Calculated properties

adsorbate-free W (110) facet, C atom (in C2H5; bonded to 3 H and C, and to W of the surface; one of 2 alike) of the adsorbed product of the step ZnEt* → Zn* + Et* (earlier: ZnEt2 dissociates at its bond to Et), at a coverage of 0.88/nm²
functional: PBEsol ΔSCF on r2SCAN+rVV10 geometries
remark: not checked against measurements; the product may have lower forms
C 1s core-level shift vs. C bonded to 3 H and C in gaseous DEZ (adsorbate-free surface work function added): -0.38 eV